First-principles data

3R-ZrCl2 (R3m); r2SCAN+rVV10 shifted to the HSE06 gap; refractive index at long wavelengths 2.86; electronic permittivity 8.21; refractive index at 589 nm 4.30; birefringence at long wavelengths 0.999; birefringence at 589 nm 2.667; onset of direct absorption at 1 per μm 2.04 eV
CuH2C10O4F12 (P-1); r2SCAN+rVV10 shifted to the HSE06 gap; refractive index at long wavelengths 1.59; electronic permittivity 2.53; refractive index at 589 nm 1.62; birefringence at long wavelengths 0.261; birefringence at 589 nm 0.306; Abbe number 25
Ba2LaF7 (Cm); r2SCAN shifted to the HSE06 gap; refractive index at long wavelengths 1.54; electronic permittivity 2.38; refractive index at 589 nm 1.55; birefringence at long wavelengths 0.007; birefringence at 589 nm 0.008; Abbe number 97
CaCdPH (P63mc); r2SCAN shifted to the HSE06 gap; refractive index at long wavelengths 2.72; electronic permittivity 7.39; refractive index at 589 nm 3.03; birefringence at long wavelengths 0.152; birefringence at 589 nm 0.254; onset of direct absorption at 1 per μm 2.56 eV
PrMn2O5 (Pbam); r2SCAN+U shifted to the HSE06 gap; refractive index at long wavelengths 2.25; electronic permittivity 5.07; refractive index at 589 nm 2.35; birefringence at long wavelengths 0.160; birefringence at 589 nm 0.178; Abbe number 16
Ag2HgSnTe2S2 (C2); r2SCAN+rVV10 shifted to the HSE06 gap; refractive index at long wavelengths 3.16; electronic permittivity 9.98; refractive index at 589 nm 3.26; birefringence at long wavelengths 0.179; birefringence at 589 nm 0.792; onset of direct absorption at 1 per μm 0.67 eV
K2(PF6)Br (C2/m); r2SCAN shifted to the HSE06 gap; refractive index at long wavelengths 1.46; electronic permittivity 2.13; refractive index at 589 nm 1.47; birefringence at long wavelengths 0.021; birefringence at 589 nm 0.024; Abbe number 55
Ti2O(PO4)2·2H2O (P-1); r2SCAN shifted to the HSE06 gap; refractive index at long wavelengths 1.79; electronic permittivity 3.20; refractive index at 589 nm 1.83; birefringence at long wavelengths 0.095; birefringence at 589 nm 0.111; Abbe number 25
Na8SnP4 (Fd-3m); r2SCAN shifted to the HSE06 gap; refractive index at long wavelengths 2.49; electronic permittivity 6.19; refractive index at 589 nm 2.69; onset of direct absorption at 1 per μm 1.37 eV; computed onset above band gap 0.05 eV; onset of direct absorption at 10 per μm 2.55 eV
Bi3AsS6 (Cmc21); r2SCAN+rVV10 shifted to the HSE06 gap; refractive index at long wavelengths 3.35; electronic permittivity 11.2; refractive index at 589 nm 4.46; birefringence at long wavelengths 0.185; birefringence at 589 nm 0.759; onset of direct absorption at 1 per μm 2.08 eV
Cs2MnGeBr6 (Fm-3m); r2SCAN+U+rVV10 shifted to the HSE06 gap; refractive index at long wavelengths 2.09; electronic permittivity 4.37; refractive index at 589 nm 2.21; Abbe number 11; onset of direct absorption at 1 per μm 3.11 eV; computed onset above band gap 0.33 eV
RbNaMgP2O7 (Cmc21); r2SCAN shifted to the HSE06 gap; refractive index at long wavelengths 1.49; electronic permittivity 2.23; refractive index at 589 nm 1.50; birefringence at long wavelengths 0.004; birefringence at 589 nm 0.004; Abbe number 79
CoMnCrO4 (P4122); r2SCAN+U shifted to the HSE06 gap; refractive index at long wavelengths 2.24; electronic permittivity 5.01; refractive index at 589 nm 2.34; birefringence at long wavelengths 0.002; birefringence at 589 nm 0.003; Abbe number 15
C24H18CuN2O8 (P-1); r2SCAN+rVV10 shifted to the HSE06 gap; refractive index at long wavelengths 1.78; electronic permittivity 3.16; refractive index at 589 nm 1.85; birefringence at long wavelengths 0.394; birefringence at 589 nm 0.463; onset of direct absorption at 1 per μm 2.52 eV
Pt3TeO8 (P63mc); r2SCAN shifted to the HSE06 gap; refractive index at long wavelengths 2.71; electronic permittivity 7.32; refractive index at 589 nm 3.00; birefringence at long wavelengths 0.277; birefringence at 589 nm 0.429; onset of direct absorption at 1 per μm 1.59 eV
CoIn(BO3)2 (R-3); r2SCAN+U shifted to the HSE06 gap; refractive index at long wavelengths 1.99; electronic permittivity 3.95; refractive index at 589 nm 2.04; birefringence at long wavelengths 0.143; birefringence at 589 nm 0.163; Abbe number 25